Sn at the Σ7 (321)[-111] symmetric tilt grain boundary in fcc Au, substituting for Au 0.6 Å from the boundary plane, one solute atom per 0.95 nm² / r²SCAN (remark: this method missed its lab check) / impurity segregation energy with respect to the substitutional position in bulk Au (negative = attractive) -0.46 eV